{"compound": "In4GaSb5", "space_group": "Imm2", "system": "-1.2% uniaxial strain along [001]", "method": "r2SCAN", "longest Ga bond length in the first coordination shell [angstrom]": 2.716, "avg. transverse strain εT [%]": 0.417}
{"compound": "RuCo3Ni", "space_group": "R3m", "system": "on the lattice of FeCo3Ni", "method": "r2SCAN+rVV10", "calculated electronic band gap [eV]": 0.00}
{"compound": "O3-type sodium chromium oxide", "system": "-1% uniaxial deformation along [1-100]", "method": "PBE", "remark": "not the ground state", "calculated electronic band gap [eV]": 1.30}
{"compound": "HfFe6Ga6", "space_group": "No. 71", "method": "PBE", "magnetic moment [μB/atom]": 0.83}
{"compound": "Co2Ni2Cu4Al7", "space_group": "P3m1", "method": "LDA", "DOS near EF (about ±0.4 eV) [states/eV per atom]": 0.719, "spin polarization ratio near the Fermi energy [%]": -47.60, "highest spin moment of any atom [Bohr magnetons]": 1.370}
{"compound": "Zr5CN4", "space_group": "No. 87", "method": "MACE-MPA-0 (machine-learned potential)", "single-crystal elastic constant C44 [GPa]": 131.4, "Poisson's ratio (Voigt–Reuss–Hill average)": 0.245, "longitudinal sound velocity vl (polycrystalline) [km s⁻¹]": 7.938, "aggregate shear-wave velocity VS [km s⁻¹]": 4.611, "Debye temperature ΘD from the average sound velocity [K]": 658.7}
{"compound": "BiNb2AsS4", "space_group": "No. 164", "method": "PET-OMAD-S (machine-learned potential)", "E_form [eV atom⁻¹]": -0.84}
{"compound": "Mn3Co6Ga2Si", "space_group": "No. 164", "method": "LDA", "remark": "doubtful: the average over energy may be far from the value at the Fermi level itself, and can even change the other way", "spin polarization ratio near the Fermi energy [%]": 58.22}
{"compound": "TaVO5", "space_group": "No. 11", "system": "-3% uniaxial deformation along [100]", "method": "HSEsol", "calculated smallest direct gap [eV]": 3.122}
{"compound": "MgZn3O4", "space_group": "Amm2", "system": "+1.5% uniaxial strain along [001]", "method": "CHGNet 0.3.0 (machine-learned potential)", "strain energy per atom [meV/atom]": 0.646, "uniaxial stress (+ tensile, − compressive) [GPa]": 1.161}
{"compound": "Ga6P5As", "space_group": "No. 156", "system": "[0001]–[1-100] shear strain: +2.25%", "method": "r2SCAN", "remark": "without LO-TO splitting", "highest-frequency Γ mode without LO–TO splitting [cm^-1]": 388}
{"compound": "HfTi2VS8", "space_group": "No. 47", "method": "r2SCAN", "DOS near EF (about ±0.4 eV) [states/eV per atom]": 0.283, "spin polarization ratio near the Fermi energy [%]": 68.48, "highest spin moment of any atom [Bohr magnetons]": 1.294}
{"compound": "NaCl-type strontium monosulfide", "system": "at p = 1.5 GPa", "method": "GW (G0W0@PBE)", "calculated electronic band gap [eV]": 3.91, "experiment": "SrS (Fm-3m) at ambient pressure: band gap = 4.1 eV (298 K)"}
{"compound": "Si7C", "space_group": "No. 215", "method": "LDA", "Poisson's ratio (Voigt–Reuss–Hill average)": 0.224, "estimated Vickers hardness (empirical correlation) [GPa]": 11.67, "longitudinal sound velocity vl (polycrystalline) [km s⁻¹]": 9.171, "aggregate shear-wave velocity VS [km s⁻¹]": 5.468, "Debye temperature ΘD from the average sound velocity [K]": 704.2}
{"compound": "Tl", "space_group": "P63/mmc", "method": "revPBE", "B0 [GPa]": 21, "experiment": "bulk modulus = 35.9 GPa (298 K, isothermal)"}
{"compound": "MgZnSe2", "space_group": "No. 156", "method": "HSE06@PBE", "calculated smallest direct gap [eV]": 2.740}
{"compound": "CuPt-ordered InGaP2", "space_group": "No. 160", "method": "GFN1-xTB (tight binding)", "single-crystal elastic constant C44 [GPa]": 29.17, "Poisson's ratio (Voigt–Reuss–Hill average)": 0.300, "estimated Vickers hardness (empirical correlation) [GPa]": 4.913, "longitudinal sound velocity vl (polycrystalline) [km s⁻¹]": 5.185, "aggregate shear-wave velocity VS [km s⁻¹]": 2.769, "Debye temperature ΘD from the average sound velocity [K]": 318.8}
{"compound": "MnFeCo6", "space_group": "No. 123", "method": "PBEsol", "remark": "doubtful", "E_form [eV atom⁻¹]": 0.03}
{"compound": "ZrSnPtSe6", "space_group": "No. 146", "system": "ε_biax = +1.6% in the (0001) plane, all other strains zero", "method": "HSE06@PBE", "calculated electronic band gap [eV]": 1.03}
{"compound": "silicon(IV) oxide (SiO2)", "space_group": "No. 5", "method": "HSE06@PBE", "calculated electronic band gap [eV]": 7.56, "experiment": "SiO2 (amorphous): band gap = 8.8 eV (photoconductivity threshold taken as the gap)"}
{"compound": "Ti2PtNiSi2", "space_group": "P21/m", "method": "PBE", "DOS near EF (about ±0.4 eV) [states/eV per atom]": 0.508}
{"compound": "TaV2W3", "space_group": "No. 65", "method": "LDA", "longest V bond length in the first coordination shell [angstrom]": 3.101}
{"compound": "GeSn3Si2N8", "space_group": "No. 5", "system": "(001) in-plane biaxial strain of -1.5%", "method": "SevenNet-l3i5 (machine-learned potential)", "volume per atom [Å³/atom]": 12.6}
{"compound": "Hf2ZrTiO8", "space_group": "No. 111", "system": "-2% uniaxial deformation along [110]", "method": "PBEsol", "strain energy per atom [meV/atom]": 1.306, "uniaxial stress (+ tensile, − compressive) [GPa]": -1.912}